Calculated properties

Formula & Symmetry & Case & Functional & Remark & Result \\
\hline
NiPt$_2$Fe & P4/mmm & - & LDA & - & density of electronic states g(E) within roughly 0.2 eV on either side of the Fermi level 0.938 states/eV per atom; mean Fermi velocity ⟨v$_F$⟩ 3.322 10⁵ m/s; electron spin polarization in an energy window around E$_F$ -52.54 %; largest on-site spin moment 2.991 Bohr magnetons \\
Cu3Au-type Cu$_3$Pt & - & - & MS2 & - & density of electronic states g(E) within roughly 0.2 eV on either side of the Fermi level 0.491 states/eV per atom \\
ordered PdSe$_{0.5}$Te$_{0.5}$ & - & 2D sheet & r²SCAN & - & density of electronic states g(E) within roughly 0.2 eV on either side of the Fermi level 0.960 states/eV per atom \\
distrontium cuprate & Immm & [010] axis strained uniaxially by -0.75% & GGA-PBEsol & - & density of electronic states g(E) within roughly 0.2 eV on either side of the Fermi level 0.118 states/eV per atom; energy relative to the unstrained structure 0.425 meV atom⁻¹; uniaxial tensile stress (negative in compression) -1.434 GPa \\
SnCu$_5$ & P$\bar{6}$m2 & - & PBE+SOC & - & density of electronic states g(E) within roughly 0.2 eV on either side of the Fermi level 0.328 states/eV per atom \\
WMoSi4 & C2/m & - & GGA-PBE & - & density of electronic states g(E) within roughly 0.2 eV on either side of the Fermi level 0.090 states/eV per atom \\
CeGe2Ni2 & I4/mmm & - & LDA (VWN) & doubtful & density of electronic states g(E) within roughly 0.2 eV on either side of the Fermi level 1.385 states/eV per atom \\
Al$_2$RuWTi & I4mm & [100] axis strained uniaxially by +1% & r²SCAN & - & density of electronic states g(E) within roughly 0.2 eV on either side of the Fermi level 0.670 states/eV per atom; uniaxial tensile stress (negative in compression) 0.954 GPa \\